DFT results

Task: estimate the DFT-PBE result for InSc2GaN4 (space group P1).
Answer: ρ_calc 4.834 g/cm3, nearest-neighbor distance averaged over all atoms 2.049 Å, lattice constant a 6.420 Å, lattice parameter b 6.460 Å, lattice constant c 6.930 Å and average distance between In and its 4 nearest neighbours 2.179 Å